Calculated properties

Within r²SCAN+rVV10, Al(001) on TaN(10−10) (tungsten carbide structure) (remark: this method failed its lab check) is found to have an interfacial work of separation of 1.83 J/m^2, a metal–substrate work of adhesion Wa (not exceeding 2σ_metal) of 1.83 J/m^2 and an angle of contact of 58 degrees.
Within DFT (r2SCAN), Ga in place of Si at the interface of WSi2(110) on Si(001) (1.12×10¹⁴ per cm²) (remark: an idealized interface; this method failed its lab check) is found to have an energy for Si-site substitution in the WSi2 interior with respect to the main interfacial site of 0.83 eV.
Fddd Sc2S3(001) on a Fd-3m C(110) substrate was studied in r²SCAN+rVV10, where its minimum atom–atom distance between film and substrate equals 1.97 angstrom.
P63/mmc Sr(0001) on a R-3m Sb(0001) substrate was studied in r²SCAN+rVV10, where its interfacial work of separation equals 1.26 J/m^2, its minimum atom–atom distance between film and substrate equals 3.38 angstrom and its contact potential equals -1.50 eV.
Within r²SCAN+rVV10, Im-3m Mo(110) on Pa-3 RuS2(100) is found to have a minimum atom–atom distance between film and substrate of 2.37 angstrom and an interface dipole of 0.23 eV.
Within r²SCAN+rVV10, Pmn21 TaIrTe4(001) on a Fm-3m CoSi2(111) substrate is found to have an interfacial work of separation of 0.53 J/m^2, a minimum atom–atom distance between film and substrate of 2.50 angstrom and a contact potential of -0.59 eV.
Fm-3m TiC(100) on an I41/amd ScVO4(110) substrate was studied in r²SCAN+rVV10 (remark: this method failed a lab check: work of separation), where its interfacial work of separation equals 1.19 J/m^2.
a Zn3W/a-ZrO2 gate stack was studied in r²SCAN with HSE06 band edges (remark: a learned potential made the glass; doubtful), where its ΦBp equals 4.018 eV.
Within r²SCAN+rVV10, monolayer WSe2 on Ru(10-11) is found to have an unrelaxed work of separation W_sep of 1.302 J/m^2, a sheet-to-surface distance of 2.303 angstrom, a contact work function of 5.045 eV and a vacuum level (VL) shift due to the added sheet of -0.713 eV.
Within DFT (r2SCAN), a W/Si(001) stack is found to have an interfacial energy of 1.58 J/m^2.
C2/c Ta2O5(100) on F-43m AlAs(110) was studied in r²SCAN+rVV10, where its interfacial work of separation equals 0.94 J/m^2, its minimum atom–atom distance between film and substrate equals 1.73 angstrom and its interface dipole equals -0.55 eV.
Within r²SCAN with HSE06 band edges, a BeCu/GaN(000-1) stack (remark: this method failed its lab check) is found to have a ΦBn of 1.15 eV and a ΦBp of 2.00 eV.
ZrVSi on GaAs(001) was studied in r²SCAN with HSE06 band edges (remark: this method failed its lab check), where its ΦBn equals 0.52 eV and its ΦBp equals 0.70 eV.
Within DFT (r2SCAN), a C49-TiSi2/Si(111) stack, with Te segregation is found to have an interfacial energy of 1.40 J/m^2.
Within DFT (r2SCAN), a Ni5Ga3/β-Ga2O3(010) stack is found to have an interfacial energy of 1.89 J/m^2.
LaCu2 on 4H-SiC(000-1) was studied in DFT (r2SCAN), where its interfacial energy equals 1.39 J/m^2.
C2/m TaSb2(001) on a F-43m CdS(110) substrate was studied in r²SCAN+rVV10, where its minimum atom–atom distance between film and substrate equals 2.41 angstrom and its interface dipole equals -0.73 eV.
Within HSE06 + spin-orbit coupling, the GaAs–AlSb0.25As0.75 heterointerface (substrate: GaAs(001)) is found to have a conduction band lineup (second layer measured from the first layer) of 0.014 eV, a valence band lineup (first layer measured from the second layer) of 0.087 eV, a theoretical band gap of the first layer of 1.304 eV and a theoretical band gap of the second layer of 1.406 eV.
Within r²SCAN with HSE06 band edges, ZrB2 on AlGaAs2(001) (remark: this method failed a lab check: a barrier's change between two contacts on one III–V crystal; this method failed a lab check: a barrier's change between two nitrides or other such compounds on Si or Ge) is found to have a ΦBn of 0.56 eV and a ΦBp of 1.18 eV.
Within r²SCAN+rVV10 with HSE06 band edges, a P63/mmc Er(10-11) contact to Fm-3m CaO(100) (remark: this method failed a lab check: a barrier's change between two metals on one substrate; 4f levels left out) is found to have a ΦBn of 0.41 eV and a ΦBp of 4.90 eV.
Within hybrid DFT (HSE06), Ga-doped TiSi(111)/Si(001) interface (Ga on Si site) (1.12×10¹⁴ per cm²) (remark: an idealized interface; the same calculation in r2SCAN failed its lab check) is found to have an electron SBH of 0.55 eV and a Schottky barrier height for holes of 0.60 eV.
a Ti2AlC/4H-SiC(000-1) stack was studied in DFT (r2SCAN), where its interfacial energy equals -1.02 J/m^2.
a RhSi/Ge(001) stack was studied in DFT (r2SCAN), where its interfacial energy equals 1.15 J/m^2.
the In0.375Ga0.625As0.8125P0.1875–InP heterointerface (substrate: InP(001)) was studied in HSE06 + spin-orbit coupling, where its conduction band lineup (second layer measured from the first layer) equals 0.209 eV, its valence band lineup (first layer measured from the second layer) equals 0.444 eV, its theoretical band gap of the first layer equals 0.731 eV and its theoretical band gap of the second layer equals 1.384 eV.